Calculations on C4CaO12Zn3 (R32) with r2SCAN (remark: has imaginary modes) yield a most imaginary phonon frequency of -54 1/cm, a highest lattice vibrational frequency of 1599 1/cm and a highest zone-centre LO frequency of 1599 1/cm.
Calculations on GdO3Y (Pnma) with r2SCAN (remark: has imaginary modes) yield a most imaginary phonon frequency of -54 1/cm, a highest lattice vibrational frequency of 637 1/cm and a highest zone-centre LO frequency of 632 1/cm.
Calculations on Cu2As2O7 (C2/m) with r2SCAN (remark: has imaginary modes) yield a most imaginary phonon frequency of -90 1/cm, a highest lattice vibrational frequency of 1020 1/cm and a highest zone-centre LO frequency of 1020 1/cm.
With r2SCAN, we obtain for La3AlC (Pm-3m) (remark: has imaginary modes) a most imaginary phonon frequency of -249 1/cm and a highest lattice vibrational frequency of 394 1/cm.